DFT results

Formula  Symmetry  Case  Theory  Result
Cd$_2$P$_3$I  C2/c  (010)-oriented surface, 4.6 Å thick  hybrid DFT (HSE06)  ionization potential (IP) 4.7 eV
VNbLi$_2$Se$_4$  P$\bar{6}$m2  -  DFT (PBEsol)  minimum optical phonon frequency ω$_{min}$ at the Γ point (imaginary modes negative) 48.88 cm-1